First-principles data

Q: What does r2SCAN+rVV10 give for cubic LaN(100) on top of rhombohedral KSmS₂(10-14)?
A: The ideal work of separation (W_sep) is 0.64 J/m², the shortest nearest-neighbour distance across the interface is 2.44 Å and the interface dipole potential is -1.16 eV.

Task: estimate the r2SCAN+rVV10 result for cubic ZnSe(110) on top of cubic Ag₂O(110).
Answer: ideal work of separation (W_sep) 1.08 J/m², shortest nearest-neighbour distance across the interface 1.92 Å and interface dipole potential 0.87 eV

Task: estimate the r2SCAN+rVV10 result for tetragonal TiAlN₂(001) [rock salt (100)] on top of orthorhombic CdP₂(100).
Answer: shortest nearest-neighbour distance across the interface 2.49 Å and interface dipole potential -1.92 eV

Q: What does r2SCAN+rVV10 give for cubic FeCo(110) on top of cubic ThSe(100)?
A: The ideal work of separation (W_sep) is 2.44 J/m², the shortest nearest-neighbour distance across the interface is 2.53 Å and the work function difference (film minus the substrate) is 2.27 eV.

Q: What does r2SCAN+rVV10 give for Ir(111)/CaTiO₃(001)?
A: The interfacial spacing d is 2.05 Å.

Task: estimate the r2SCAN+rVV10 result for cubic Rh(100) on top of cubic Co(100).
Answer: ideal work of separation (W_sep) 4.63 J/m², shortest nearest-neighbour distance across the interface 2.30 Å and work function difference (film minus the substrate) 0.70 eV

Task: estimate the HSE06 + spin-orbit coupling result for the In₀.₃₇₅Ga₀.₆₂₅P₀.₅Sb₀.₅/ZnₓMg₁₋ₓSe (x = 0.0625) heterojunction on InP(110).
Answer: valence band offset ΔE_v (positive if lower in the second layer) 2.144 eV, calculated bandgap of the first layer 0.885 eV and calculated bandgap of the second layer 3.410 eV

Task: estimate the r2SCAN result for interstitial nickel at an abrupt SiO₂/Si(110) interface (1.59×10¹⁴/cm²) (remark: an idealized interface; this method failed its lab check).
Answer: dopant segregation energy (interface minus Si bulk) -0.11 eV and upward shift of the SiO₂ band edges relative to silicon caused by the dopant -0.03 eV